DFT results

We ran ωB97M-V//ωB97X-D3(BJ) on the gas-phase abstraction SiCl(CH3)3 + Cl → SiCl(CH2)(CH3)2 + HCl and found that its 298 K reaction enthalpy is -4.9 kJ/mol, its ΔG of reaction at 100 °C and 1 bar is -19.6 kJ/mol, its ΔG of reaction at 200 °C and 1 bar is -23.5 kJ/mol, its ΔG of reaction at 300 °C and 1 bar is -27.4 kJ/mol and its ΔG of reaction at 400 °C and 1 bar is -31.3 kJ/mol. We ran RPBE on r2SCAN geometries on Zr_Si in hexagonal Pd2Si [P-62m] (the lowest of the inequivalent sites, rich limits set by the pure elements or spontaneous vacancies, ignoring other compounds) (remark: not checked against measurements) and found that its Zr impurity formation energy in the Pd-rich limit, referenced to bulk Zr is -1.56 eV and its Zr impurity formation energy in the Si-rich limit, referenced to bulk Zr is 0.43 eV.